Simulation summary

[LDA] Br3CdHg3I5 (Pmm2): atomic volume = 35.2 Å³/atom
[GGA-PBEsol] wurtzite InN (11-20) surface (P6_3mc), thickness t = 7.1 Å: surface energy = 1.42 J/m²
[GGA-PBEsol] Li5Mg (10-10) surface (P-62m), thickness t = 4.6 Å: density of states within about 0.2 eV of the Fermi energy = 0.581 states/eV per atom
[vdW-DF-C09] GeMgN2 (11-20) surface (P3m1), thickness t = 12.8 Å: ionization potential (IP) = 4.52 eV
[GGA-PBEsol] MnS (R-3m), neutral S vacancy, 28-atom cell, Mn-rich: defect formation enthalpy ΔHf = 2.00 eV
[optB88-vdW] hexagonal close-packed Li, neutral Li vacancy, 48-atom cell, μi = μi(pure element) (remark: doubtful: it includes the strain energy of another functional's geometry): defect formation enthalpy ΔHf = 0.56 eV [expt.: Li (bcc, Im-3m): vacancy formation energy = 0.48 eV]
[SevenNet-l3i5 (machine-learned potential)] Sc2AlGaO6 (Cm): Voigt–Reuss–Hill shear modulus = 69.28 GPa, E_VRH = 180.0 GPa, frequency of the highest optical mode at Γ in the computed cell = 730.0 cm^-1, Poisson's ratio νH in the Hill approximation = 0.299, longitudinal sound speed in the polycrystalline material = 7.814 km/s, polycrystalline shear wave velocity = 4.184 km/s
[PBEsol+D3(BJ)] In4MgS8Zn (F-43m): electron effective mass m* = 0.15 m₀
[HSE06@PBE] rhombohedral S2W, nanosheet, 2L (remark: doubtful): electron affinity χ = 3.58 eV
[r²SCAN+rVV10] 3R-MoS2 (R3m), sheet, 1 layer: computed min. direct gap = 1.817 eV
[r²SCAN] CdMgO4Zn2 (Pm): atomic volume = 13.5 Å³/atom
[HSE06@PBE] M-type LuO4Ta (010) surface, thickness t = 10.9 Å: electron affinity χ = 2.89 eV
[vdW-DF-C09] MoNbS4 (C2/m), nanosheet, 1 ML: formation enthalpy = -1.16 eV atom⁻¹
[GGA-PBE] Sb2Te3, Si incorporated on the Sb sublattice in a sheet, Si doping level: 12.5%: thickness between the outermost atoms = 7.465 Å, average distance from the dopant site to its 6 nearest neighbors = 2.914 Å, relative change in area per atom = -2.452 %
[MACE-MPA-0 (machine-learned potential)] delafossite CuInO2 (R-3m), neutral O-site vacancy, 28-atom cell, μi = μi(pure element): defect formation enthalpy ΔHf = 4.20 eV
[revPBE] FeSb2, (010)-oriented film, ca. 10 Å thick, outermost antimony exchanged for tin: density of states within about 0.2 eV of the Fermi energy = 0.851 states/eV per atom, spin polarisation in the vicinity of the Fermi level = -37.09 %, largest atomic spin magnetic moment = 2.218 Bohr magnetons